DFT results

crystal	space group	functional	remark	energy of mixing from CoAu2Ga2 and NiAu2Ga2 in the P3m1 structure [meV/atom]
Au6Co2Ga6Ni	R3, No. 146	BEEF-vdW	doubtful: it includes the strain energy of another functional's geometry	12.81